| Compound | System | Functional | Remark | Zr 3d5/2 core ionization energy (relative to the vacuum level of the surface with no adsorbate, calibrated using one experimental peak) [eV] |
|---|---|---|---|---|
| clean monoclinic ZrO<sub>2</sub>(-111) slab | surface Zr atom (bonded to 6 O, and to F of the adsorbate; 1.1 Å below the adsorbate-free surface's top heavy atom) beside intact adsorbed XeF2, surface coverage 0.75 nm⁻² | PBEsol ΔSCF on r²SCAN+rVV10 geometries | its lab check passed, but had no case like this; its calibration, in a metal, may not carry over; at best metastable, as a reacted form is lower; less sure for a transition metal in a compound | 186.71 |